Simulation summary

crystal & space group & system & theory & remark & average volume per atom [Å³ per atom] \\
\hline
orthorhombic NiCo2Ru3WTi & I212121 & at 4 GPa & r²SCAN & - & 12.6 \\
Sc2CdGa2 & P4/mbm & - & BEEF-vdW & doubtful: it relaxed to a cell whose proportions differ from the given one's by over 8% & 20.1 \\